[HISS] ScAl3N4 (space group Amm2) (remark: doubtful: the cell and its end members may not have kept one structure): AlN–ScN mixing energy (P42/mnm endmembers as reference) = 78.10 meV per atom